Task: estimate the PBEsol result for FePd3Pt2 [Cmmm, No. 65].
Answer: current weighted mean free path at 300 K 21 nm and currents spin polarisation towards the majority 62 %

Task: estimate the PBEsol result for Fe3Pt5 [Cmmm, No. 65].
Answer: current weighted mean free path at 300 K 5.3 nm and size of the currents spin polarisation 0.0 %

Q: What does PBEsol give for Sr3MnN3 [P63/m, No. 176]?
A: The current weighted mean free path at 300 K is 4.6 nm and the currents spin polarisation towards the majority is -35 %.